Computed values

According to HISS, Mg on Hf's site next to interstitial H in monoclinic HfO2 (P21/c) (net spin 1 μB at charge -2 and 0 μB at charge -3, in a metastable form at charge -2) (remark: one charge is never the lowest (negative U); the pair isn't bound at some charges; one vibration describes it poorly; the carrier changes its orbital on the way; other motions may carry the capture; the host also self-traps holes; such barriers missed their lab check, and real ones can be far lower) has a Marcus hole-capture barrier, q = -3 of 0.12 eV.